With RPA@r²SCAN, we obtain for Cu1 S1 Sb1 Si1 (R3m) an energy of formation of -0.27 eV per atom.
Calculations on Ge1 Pt1 Si1 (I-4) with MACE-MPA-0 (machine-learned potential) yield an energy of formation of -0.37 eV per atom.
With DFT-PBEsol, we obtain for In2Al4N3Sb3 (P3m1) an energy of formation of -0.26 eV per atom.
With r²SCAN+rVV10, we obtain for Fe6 In1 Si1 (R-3m) (remark: doubtful: it includes the strain energy of another functional's geometry) an energy of formation of -0.01 eV per atom.
Calculations on Co4 Sc5 Sn1 (P4/mmm) with DFT-PBEsol yield an energy of formation of -0.41 eV per atom.
Calculations on LiSb3O4F2 (Amm2) with DFT-HSE06 yield an energy of formation of -1.62 eV per atom.
Calculations on C1 Ge14 Si1 (P3m1) with DFT-r2SCAN yield an energy of formation of 0.19 eV per atom.
With OFR2, we obtain for Mn1 Pt3 (P63/mmc) an energy of formation of -0.32 eV per atom.
With DFT-r2SCAN, we obtain for Bi1 Eu1 Zn1 (P63/mmc) an energy of formation of -0.54 eV per atom.
Calculations on chalcopyrite ZnGeAs2 (I-42d) with PET-OMat-S (machine-learned potential) yield an energy of formation of -0.15 eV per atom. Measurements on it find a formation enthalpy of -73.2 kJ/mol.
With r²SCAN+SOC, we obtain for Al2 Ga3 Zr3 (Pmmm) an energy of formation of -0.55 eV per atom.
With DFT-PBEsol, we obtain for AlB3Sb4 (R3m) an energy of formation of 0.39 eV per atom.
With DFT-HSE06, we obtain for Cu2 In1 U2 (P4/mbm) (remark: not the ground state; doubtful: it includes the strain energy of another functional's geometry) an energy of formation of 0.01 eV per atom.
Calculations on Hg2 Mg1 S3 (Cm) with DFT-HSE06 yield an energy of formation of -0.68 eV per atom.
With r²SCAN-L, we obtain for Ag2 Be1 Sn1 Te4 (Ama2) (remark: doubtful: it includes the strain energy of another functional's geometry) an energy of formation of -0.17 eV per atom.
With RPA@r²SCAN, we obtain for Au1 In2 Ti3 (P4/mmm) an energy of formation of -0.26 eV per atom.
With r²SCAN+D3(BJ), we obtain for Br2 C1 Se4 (Pna21) an energy of formation of 0.05 eV per atom.
With DFT (LDA), we obtain for Hf1 La1 O6 Sb1 (P312) an energy of formation of -3.04 eV per atom.
Calculations on ordered Ge0.2Si0.8C (P3m1) with DFT-r2SCAN yield an energy of formation of -0.21 eV per atom.
Calculations on ordered Cd0.5Zn0.5Se (Pna21) with MS-B86bl (remark: doubtful: it includes the strain energy of another functional's geometry) yield an energy of formation of -0.60 eV per atom.
Calculations on Na2InBiCl6 (R3) with DFT-HSE06 yield an energy of formation of -1.35 eV per atom.
With DFT-r2SCAN, we obtain for Cu2In5 (C2/m) (remark: doubtful: it includes the strain energy of another functional's geometry) an energy of formation of 0.11 eV per atom.
Calculations on KLaCl4 (P4/mmm) with RPA@r²SCAN yield an energy of formation of -2.53 eV per atom.
With PET-MAD-S 1.6+D3(BJ) (machine-learned potential), we obtain for Hg2 Te3 Zn1 (Cmc21) an energy of formation of -0.31 eV per atom.